{"compound": "Zr8Co2NiPd", "space_group": "P422", "method": "PET-OMat-S (machine-learned potential)", "transverse wave speed cT in a polycrystalline solid [km/s]": 1.581, "Debye characteristic temperature from elastic data [K]": 200.6}
{"compound": "HfPb4Zr", "space_group": "No. 2", "method": "PET-OMAD-S (machine-learned potential)", "transverse wave speed cT in a polycrystalline solid [km/s]": 1.283, "Debye characteristic temperature from elastic data [K]": 147.9}
{"compound": "BaCaCs2Se4Zn", "space_group": "No. 8", "method": "PBEsol", "transverse wave speed cT in a polycrystalline solid [km/s]": 1.478, "Debye characteristic temperature from elastic data [K]": 149.9}
{"compound": "AlGaPSb", "space_group": "No. 160", "method": "LDA", "transverse wave speed cT in a polycrystalline solid [km/s]": 3.048, "Debye characteristic temperature from elastic data [K]": 350.7}
{"compound": "BaCa2Zn3O3S3", "space_group": "R3", "method": "MACE-MPA-0 (machine-learned potential)", "transverse wave speed cT in a polycrystalline solid [km/s]": 2.679, "Debye characteristic temperature from elastic data [K]": 333.5}
{"compound": "La2O2Sr2Te3", "space_group": "No. 12", "method": "PBEsol", "transverse wave speed cT in a polycrystalline solid [km/s]": 1.816, "Debye characteristic temperature from elastic data [K]": 197.7}
{"compound": "ZnGa2Se2Te2", "space_group": "P1", "method": "PBEsol", "transverse wave speed cT in a polycrystalline solid [km/s]": 2.044, "Debye characteristic temperature from elastic data [K]": 226.3}
{"compound": "Al3As2Sb", "space_group": "No. 119", "method": "PBEsol", "transverse wave speed cT in a polycrystalline solid [km/s]": 2.989, "Debye characteristic temperature from elastic data [K]": 339.0}
{"compound": "CaFeGe2Ru", "space_group": "No. 119", "method": "PBEsol", "transverse wave speed cT in a polycrystalline solid [km/s]": 2.712, "Debye characteristic temperature from elastic data [K]": 351.7}
{"compound": "BiOS2Y", "space_group": "No. 46", "method": "PBEsol", "transverse wave speed cT in a polycrystalline solid [km/s]": 2.301, "Debye characteristic temperature from elastic data [K]": 282.2}
{"compound": "NiRhVW", "space_group": "No. 47", "method": "r2SCAN", "transverse wave speed cT in a polycrystalline solid [km/s]": 3.111, "Debye characteristic temperature from elastic data [K]": 438.4}
{"compound": "Al3CuPtRh", "space_group": "No. 139", "method": "PET-OMAD-S (machine-learned potential)", "remark": "doubtful: it relaxed to a cell whose proportions differ from the given one's by over 8%", "transverse wave speed cT in a polycrystalline solid [km/s]": 2.253, "Debye characteristic temperature from elastic data [K]": 318.2}
{"compound": "Na2S3SeSiSr", "space_group": "No. 8", "method": "PBEsol", "transverse wave speed cT in a polycrystalline solid [km/s]": 2.409, "Debye characteristic temperature from elastic data [K]": 282.2}
{"compound": "Rb2PN5", "space_group": "Fmmm", "method": "PBEsol", "transverse wave speed cT in a polycrystalline solid [km/s]": 1.790, "Debye characteristic temperature from elastic data [K]": 220.6}
{"compound": "Cd4Hg2SSe4Te", "space_group": "No. 8", "method": "PBEsol", "transverse wave speed cT in a polycrystalline solid [km/s]": 1.500, "Debye characteristic temperature from elastic data [K]": 164.4}
{"compound": "Cu2HgSiSTe2Se", "space_group": "Cm", "method": "PBEsol", "transverse wave speed cT in a polycrystalline solid [km/s]": 1.907, "Debye characteristic temperature from elastic data [K]": 221.6}
{"compound": "CdIn4MgO8", "space_group": "No. 216", "method": "PBEsol", "transverse wave speed cT in a polycrystalline solid [km/s]": 2.819, "Debye characteristic temperature from elastic data [K]": 397.1}
{"compound": "AgI2Rb3", "space_group": "No. 71", "method": "HSE03", "transverse wave speed cT in a polycrystalline solid [km/s]": 1.162, "Debye characteristic temperature from elastic data [K]": 103.3}
{"compound": "Sc6CuAuIn4", "space_group": "I4/mmm", "method": "PET-OMat-S (machine-learned potential)", "transverse wave speed cT in a polycrystalline solid [km/s]": 2.446, "Debye characteristic temperature from elastic data [K]": 292.3}
{"compound": "Tl2BaCd2O4", "space_group": "C2/m", "method": "PBEsol", "transverse wave speed cT in a polycrystalline solid [km/s]": 1.555, "Debye characteristic temperature from elastic data [K]": 191.5}
{"compound": "AsBaGe2PRu4Sr", "space_group": "No. 38", "method": "PET-OMAD-S (machine-learned potential)", "transverse wave speed cT in a polycrystalline solid [km/s]": 2.713, "Debye characteristic temperature from elastic data [K]": 334.0}
{"compound": "BaMo2O4", "space_group": "No. 63", "method": "PBEsol", "transverse wave speed cT in a polycrystalline solid [km/s]": 3.695, "Debye characteristic temperature from elastic data [K]": 532.7}
{"compound": "Al4FeRu", "space_group": "No. 65", "method": "PET-OMAD-S (machine-learned potential)", "transverse wave speed cT in a polycrystalline solid [km/s]": 4.170, "Debye characteristic temperature from elastic data [K]": 584.2}
{"compound": "Cd3Al3Sb3SO2", "space_group": "Cm", "method": "MACE-MPA-0 (machine-learned potential)", "transverse wave speed cT in a polycrystalline solid [km/s]": 1.613, "Debye characteristic temperature from elastic data [K]": 186.9}
{"compound": "Mg5S2SeTe2", "space_group": "No. 44", "method": "PET-MAD-S 1.6 (machine-learned potential)", "transverse wave speed cT in a polycrystalline solid [km/s]": 2.362, "Debye characteristic temperature from elastic data [K]": 261.5}
{"compound": "Mo3V6W", "space_group": "No. 38", "method": "PET-OMAD-S (machine-learned potential)", "transverse wave speed cT in a polycrystalline solid [km/s]": 2.089, "Debye characteristic temperature from elastic data [K]": 293.5}
{"compound": "ferric arsenate", "space_group": "No. 109", "method": "PBEsol", "transverse wave speed cT in a polycrystalline solid [km/s]": 4.653, "Debye characteristic temperature from elastic data [K]": 740.4}
{"compound": "AgCo4CuTi6", "space_group": "No. 139", "method": "EAM (force field)", "remark": "doubtful: it relaxed to a cell whose proportions differ from the given one's by over 8%", "transverse wave speed cT in a polycrystalline solid [km/s]": 2.420, "Debye characteristic temperature from elastic data [K]": 329.1}
{"compound": "V10CoNi", "space_group": "C2/m", "method": "PBEsol", "transverse wave speed cT in a polycrystalline solid [km/s]": 2.995, "Debye characteristic temperature from elastic data [K]": 434.2}
{"compound": "C4GePbSi3Sn", "space_group": "No. 1", "method": "PET-OMAD-S (machine-learned potential)", "transverse wave speed cT in a polycrystalline solid [km/s]": 3.821, "Debye characteristic temperature from elastic data [K]": 517.2}
{"compound": "AlIn2N5Sc2", "space_group": "No. 12", "method": "PBEsol", "transverse wave speed cT in a polycrystalline solid [km/s]": 4.506, "Debye characteristic temperature from elastic data [K]": 665.0}
{"compound": "MoO6W", "space_group": "No. 2", "method": "PET-OMat-S (machine-learned potential)", "transverse wave speed cT in a polycrystalline solid [km/s]": 2.356, "Debye characteristic temperature from elastic data [K]": 320.5}